DFT results

[DFT-r2SCAN] α-quartz SiO2 [P3_221, No. 154], H_i–Mg_Si complex, charge -1, C1 symmetry, local vibrational mode: the 3rd highest of 3, mostly of atoms other than the defect's H, in a phonon gap (remark: its lab check passed, but had no case like this): ν_harm = 925 cm⁻¹, harmonic vibrational frequency (72-site supercell, single k-point) = 912 cm⁻¹
[r2SCAN+rVV10] clean Si(001)-2×1, band of the Si-H stretch of SiH bonded to Ge and two Si (one mode per cell) at the reacting site after the step Si2H6(g) → Si2H5* + H* (at the two atoms of one dimer (bare Si and bare Ge)), 2.4 nm² cell (remark: the product may have lower forms): ν̃_harm = 2156 cm⁻¹, anharmonic vibrational frequency in the Morse approximation = 2075 cm⁻¹, ω_harm (D in place of H) = 1551 cm⁻¹